Simulation summary

Task: estimate the r2SCAN meta-GGA result for a neutral Ga vacancy (3-fold site) in LaPdGa5 [P4/mmm] (28-atom cell).
Answer: mean outward shift of the defect site's first shell of neighbours -0.041 Å and largest shift of a host atom 0.263 Å

Q: What does DFT (PBEsol) give for neutral Ga_Ag in La2AgGa2 [C2/m] (30-atom cell)?
A: The mean outward shift of the defect site's first shell of neighbours is -0.013 Å and the largest shift of a host atom is 0.071 Å.

Task: estimate the r2SCAN meta-GGA result for a neutral Ru-on-Na antisite in Na2RuF6 [P-31m] (27-atom cell).
Answer: mean outward shift of the defect site's first shell of neighbours -0.197 Å and largest shift of a host atom 0.270 Å

Task: estimate the r2SCAN meta-GGA result for neutral P_Ga (site 6 of 8) in ordered GaP0.25As0.75 [P3m1] (48-atom cell).
Answer: mean outward shift of the defect site's first shell of neighbours 0.068 Å and largest shift of a host atom 0.146 Å

Task: estimate the HSE06 hybrid DFT result for a neutral Se vacancy (site 3 of 3) in PbCd5S3Se3 [Cm] (36-atom cell).
Answer: mean outward shift of the defect site's first shell of neighbours -0.283 Å and largest shift of a host atom 0.729 Å

Q: What does r2SCAN meta-GGA give for neutral v_Hf (site 2 of 3) in Hf3Zr3CN5 [Pmm2] (24-atom cell)?
A: The mean outward shift of the defect site's first shell of neighbours is 0.123 Å and the largest shift of a host atom is 0.146 Å.

Task: estimate the r2SCAN meta-GGA result for neutral In_Pd (site 4 of 5) in MgPd14In [P4/mmm] (32-atom cell).
Answer: mean outward shift of the defect site's first shell of neighbours 0.022 Å and largest shift of a host atom 0.137 Å

Q: What does r2SCAN meta-GGA give for neutral v_Ni (site 2 of 2) in CsNiF3 [R3m] (30-atom cell)?
A: The mean outward shift of the defect site's first shell of neighbours is 0.289 Å and the largest shift of a host atom is 0.338 Å.

Task: estimate the r2SCAN meta-GGA result for neutral v_Au (12-fold site) in CaAu10Cu2 [P-1] (26-atom cell).
Answer: mean outward shift of the defect site's first shell of neighbours -0.061 Å and largest shift of a host atom 0.284 Å

Task: estimate the r2SCAN meta-GGA result for neutral Si_Nb in NbSi4C5 [I-4m2] (50-atom cell).
Answer: mean outward shift of the defect site's first shell of neighbours -0.136 Å

Task: estimate the r2SCAN meta-GGA result for neutral v_Sc in YSc2Cu [Cmcm] (32-atom cell) (remark: doubtful: the result may have an error that comes from the set-up or the analysis).
Answer: mean outward shift of the defect site's first shell of neighbours 0.003 Å

Q: What does r2SCAN meta-GGA give for neutral Pd_Zn in RhPdZnGa [P4mm] (32-atom cell)?
A: The mean outward shift of the defect site's first shell of neighbours is 0.018 Å and the largest shift of a host atom is 0.129 Å.

Task: estimate the r2SCAN meta-GGA result for neutral v_S in Sn4S3Se4Te [R3m] (24-atom cell).
Answer: mean outward shift of the defect site's first shell of neighbours 0.110 Å and largest shift of a host atom 0.539 Å

Q: What does r2SCAN meta-GGA give for neutral v_Ge (next to 6 Pd, 2 Ti and 1 W) in Ti2WPd3Ge3 [Amm2] (36-atom cell)?
A: The mean outward shift of the defect site's first shell of neighbours is -0.164 Å and the largest shift of a host atom is 0.363 Å.

Q: What does r2SCAN meta-GGA give for neutral v_Ba (12-fold site) in Ba2Ta2O7 [Cmcm] (44-atom cell)?
A: The mean outward shift of the defect site's first shell of neighbours is 0.044 Å and the largest shift of a host atom is 0.109 Å.

Q: What does r2SCAN meta-GGA give for a neutral La vacancy (next to 2 Ag and 10 Si) in La2AgSi3 [Fmmm] (24-atom cell)?
A: The mean outward shift of the defect site's first shell of neighbours is -0.003 Å and the largest shift of a host atom is 0.077 Å.

Q: What does r2SCAN meta-GGA give for neutral v_Ag (8-fold site) in SrAg4 [I4/mmm] (25-atom cell)?
A: The mean outward shift of the defect site's first shell of neighbours is -0.264 Å and the largest shift of a host atom is 0.876 Å.

Task: estimate the r2SCAN meta-GGA result for neutral Si_C in Ge10Si5C [Pm] (64-atom cell).
Answer: mean outward shift of the defect site's first shell of neighbours 0.324 Å and largest shift of a host atom 0.360 Å

Q: What does r2SCAN meta-GGA give for neutral Ta_Hf (site 2 of 3) in Hf5Ta2C7 [P-1] (28-atom cell)?
A: The mean outward shift of the defect site's first shell of neighbours is -0.037 Å and the largest shift of a host atom is 0.045 Å.

Task: estimate the r2SCAN meta-GGA result for neutral Cu_In in CuInS2 [R3m] (28-atom cell).
Answer: mean outward shift of the defect site's first shell of neighbours -0.167 Å and largest shift of a host atom 0.190 Å

Q: What does r2SCAN meta-GGA give for a neutral N vacancy (site 4 of 4) in Ga5N4As [R3m] (30-atom cell)?
A: The mean outward shift of the defect site's first shell of neighbours is -0.214 Å and the largest shift of a host atom is 1.058 Å.

Task: estimate the r2SCAN meta-GGA result for neutral In_Pd (site 1 of 6) in Pd15AuIn4 [P4/mmm] (40-atom cell).
Answer: mean outward shift of the defect site's first shell of neighbours 0.012 Å and largest shift of a host atom 0.036 Å

Task: estimate the r2SCAN meta-GGA result for neutral v_Co in Ti2WCo [P4/mmm] (32-atom cell).
Answer: mean outward shift of the defect site's first shell of neighbours -0.035 Å and largest shift of a host atom 0.053 Å

Task: estimate the r2SCAN meta-GGA result for neutral v_Ta in Au3TaSe4 [P-43m] (32-atom cell).
Answer: mean outward shift of the defect site's first shell of neighbours 0.490 Å and largest shift of a host atom 0.805 Å